Computed values

- isolated neutral He–W diatomic system, lowest electronic state found, classical scattering by the repulsive part of the potential, W striking He at rest, by laboratory energy: scalar-relativistic r2SCAN (remark: not checked against measurements) nuclear stopping cross section at 4693 eV 340 eV Å², nuclear stopping cross section at 14079 eV 531 eV Å², nuclear stopping cross section at 46930 eV 761 eV Å², nuclear stopping cross section at 140790 eV 918 eV Å²
- diffusion of Ga along the fcc Au Σ5 (310)[001] symmetric tilt GB: r2SCAN meta-GGA (remark: this method missed its lab check) ΔE_seg (reference: most stable solute site in bulk Au, negative = segregation favored) -0.56 eV